Calculations on Zn6NSbBi2 [Fm-3m] with r2SCAN meta-GGA yield a heat of formation of 0.32 eV/atom.

With r2SCAN meta-GGA, we obtain for HgSn4Se5 [#87] a heat of formation of -0.35 eV/atom.

With r²SCAN+rVV10, we obtain for Si4H8N2S2 [#15] a heat of formation of -0.22 eV/atom.

With DFT (PBEsol), we obtain for Ni9Fe2Si [#123] a heat of formation of -0.21 eV/atom.

With r2SCAN meta-GGA, we obtain for Cs2SnF2I4 [I4/mmm] a heat of formation of -1.75 eV/atom.

With DFT-LDA, we obtain for Li6TeO6 [R-3] (remark: doubtful: it includes the strain energy of another functional's geometry) a heat of formation of -2.12 eV/atom.

With r2SCAN meta-GGA, we obtain for Ga2In5NSb6 [#160] a heat of formation of -0.07 eV/atom.

Calculations on Na2SrS2 [#139] with PET-OMAD-S (machine-learned potential) yield a heat of formation of -1.29 eV/atom.

Calculations on LiNi5 [R32] with RPA@PBEsol (remark: doubtful: it includes the strain energy of another functional's geometry) yield a heat of formation of 0.00 eV/atom.

Calculations on SnCaCs2O4 [#10] with r²SCAN+D3(BJ) (remark: doubtful: it includes the strain energy of another functional's geometry) yield a heat of formation of -2.09 eV/atom.

With HSE06 hybrid DFT, we obtain for W4Nb2C3N3 [#156] a heat of formation of -0.41 eV/atom.

With PET-OMat-S (machine-learned potential), we obtain for ordered Cs2Rb0.5K0.5As [#189] a heat of formation of -0.28 eV/atom.

With PBE+U, we obtain for Co2TlO3 [P-1] a heat of formation of -1.10 eV/atom.

Calculations on ordered Mg0.5Zn0.5Se [#123] with DFT (PBEsol) yield a heat of formation of -0.82 eV/atom.

With DFT (PBEsol), we obtain for ordered Sr2Ir2GaSi0.5Ge0.5 [#107] a heat of formation of -0.60 eV/atom.

Calculations on ordered PbS0.2Se0.8 [#87] with HSE06 hybrid DFT (remark: doubtful: it includes the strain energy of another functional's geometry) yield a heat of formation of -0.59 eV/atom.

Calculations on CrWZrC [#187] with SevenNet-l3i5 (machine-learned potential) yield a heat of formation of -0.07 eV/atom.

Calculations on PtFe7 [#47] with HSE06 hybrid DFT (remark: doubtful: it includes the strain energy of another functional's geometry) yield a heat of formation of -0.13 eV/atom.

Calculations on CuNi7N2 [#123] with DFT (PBEsol) yield a heat of formation of -0.03 eV/atom.

Calculations on Pd2TiZr2Si3 [#36] with MACE-MPA-0 (machine-learned potential) yield a heat of formation of -0.89 eV/atom.

Calculations on SrBi2Se6 [P-31m] with r2SCAN meta-GGA yield a heat of formation of -0.48 eV/atom.

Calculations on B2SbAs [#8] (Cm ordered phase, 50% dissimilar pairs) with DFT (PBEsol) yield a heat of formation of 0.22 eV/atom.

With r2SCAN meta-GGA, we obtain for Ni2KTe2 [#139] a heat of formation of -0.44 eV/atom.

Calculations on Y3Sc3Ga2N8 [R3m] with DFT-LDA (remark: doubtful: it includes the strain energy of another functional's geometry) yield a heat of formation of -1.72 eV/atom.

Calculations on YLuH2O2S2 [Pm] with BLYP (remark: doubtful: it includes the strain energy of another functional's geometry) yield a heat of formation of -2.13 eV/atom.

Calculations on GaMo [#166] with vdW-DF-C09 (remark: doubtful: it includes the strain energy of another functional's geometry) yield a heat of formation of 0.08 eV/atom.

With MS-PBEl, we obtain for Al6Co [#166] (ferromagnetic) (remark: doubtful: it includes the strain energy of another functional's geometry) a heat of formation of -0.09 eV/atom.

Calculations on AlCo7 [#225] with PET-OMat-S (machine-learned potential) yield a heat of formation of -0.07 eV/atom.

With MACE-MPA-0 (machine-learned potential), we obtain for CuRu2Ti3 [#164] a heat of formation of -0.50 eV/atom.

With DFT-LDA, we obtain for CoIr2W [#38] (remark: doubtful: it includes the strain energy of another functional's geometry) a heat of formation of -0.28 eV/atom.

With OFR2, we obtain for ordered In0.5Al1.5NP [#156] a heat of formation of -0.51 eV/atom.

Calculations on ordered Ta0.5Nb0.5N [#8] with r2SCAN meta-GGA yield a heat of formation of -0.94 eV/atom.